Calculated properties

According to DFT-HSE06, an O vacancy near the interface of SiO2 on the polar faces of 4H-SiC (model 3) (0.6 Å into the amorphous SiO2 from interface 1, the Si face, (0001), of 4H-SiC against SiO2, total charge 0, reaction: Si-Si + H2 → Si-H + H-Si) (remark: one path at one site in one model; not checked against measurements) has a barrier for the forward reaction of 2.66 eV, a reverse reaction barrier of 1.33 eV and an energy change of the reaction (products minus reactants) of 1.32 eV.
At the DFT-HSE06 level, an ordinary near-interfacial Si–Si bond in a SiO2-on-Si0.75Ge0.25(001) stack (Si0.75Ge0.25 strained to a∥ = a_Si) (1.6 Å into the Si0.75Ge0.25 from interface 1, total charge 0, reaction: Si-Si + H2S → Si-SH + H-Si) (remark: one path at one site in one model; an end point may not be fully relaxed; more than one step, with one saddle converged; the reactants have a lower arrangement; not checked against measurements) shows a barrier for the forward reaction of 2.13 eV.
At the HISS level, an O vacancy near the monoclinic-HfO2(001)/amorphous-SiO2 interface (6.0 Å into the amorphous SiO2 from interface 1, total charge 0, reaction: Si-Si + NH3 → Si-NH2 + H-Si) (remark: one path at one site in one model; not checked against measurements) shows a barrier for the forward reaction of 2.11 eV, a reverse reaction barrier of 2.44 eV and an energy change of the reaction (products minus reactants) of -0.33 eV.
According to DFT-r2SCAN, a 2Al+1Ga-backed N dangling-bond trap near Si3N4 on polar-face Al0.25Ga0.75N (0.8 Å into the Al0.25Ga0.75N from interface 2, the N face, (000-1), of Al0.25Ga0.75N against Si3N4, total charge 0, reaction: N-H → bare N + H on a nearby anion) (remark: one path at one site in one model; not checked against measurements) has a barrier for the forward reaction of 0.81 eV, a reverse reaction barrier of 0.75 eV and an energy change of the reaction (products minus reactants) of 0.06 eV.
At the DFT-r2SCAN level, a Si₂Ge≡Ge• centre near the SiO2/relaxed Si0.5Ge0.5(001) interface (0.5 Å into the Si0.5Ge0.5 from interface 2, total charge 0, reaction: Ge• + HCl → Ge-Cl + H) (remark: one path at one site in one model; a route with other bond changes is lower; the released atom ends up bonded, not free; not checked against measurements) shows a barrier for the forward reaction of 0.50 eV and a reverse reaction barrier of 1.20 eV.
According to RPBE, an O vacancy near the interface of SiO2 on Si(001) (0.1 Å into the Si from interface 1, total charge 0, reaction: Si-Si + HCl → Si-Cl + H-Si) (remark: one path at one site in one model; not checked against measurements) has a barrier for the forward reaction of 1.17 eV, a reverse reaction barrier of 0.53 eV and an energy change of the reaction (products minus reactants) of 0.64 eV.
At the DFT-HSE06 level, an O vacancy near the interface of amorphous La2O3 on amorphous SiO2 (1.2 Å into the amorphous SiO2 from interface 1, total charge 0, reaction: Si-Si + HF → Si-F + H-Si) (remark: one path at one site in one model; may include a change elsewhere in the stack; not checked against measurements) shows a barrier for the forward reaction of 1.60 eV.
According to DFT-HSE06, a Ga dangling bond (backed by two As and one O) near the interface of Al2O3 on cation-terminated In0.5Ga0.5As(001) (0.5 Å into the In0.5Ga0.5As from interface 1, the upper cation-terminated (001) face of In0.5Ga0.5As against Al2O3, total charge 0, reaction: among the atoms of Ga• + NH3, a step that breaks N-H and forms Ga-H and Al-O) (remark: one path at one site in one model; a more direct path may be much lower; an end point may not be fully relaxed; not checked against measurements) has a barrier for the forward reaction of 1.78 eV.
At the r2SCAN+rVV10 level, a regular Si-O bond near the interface of HfO2/nitrided SiO2 on Si(001) (1.4 Å into the amorphous SiO2 from interface 2, the first interface of SiO2 with HfO2, total charge 0, reaction: Si-O + H2 → Si-H + H-O) (remark: one path at one site in one model; an end point may not be fully relaxed; the path dips below its start; the reactants have a lower arrangement; not checked against measurements) shows a barrier for the forward reaction of 2.09 eV and an energy change of the reaction (products minus reactants) of 1.57 eV.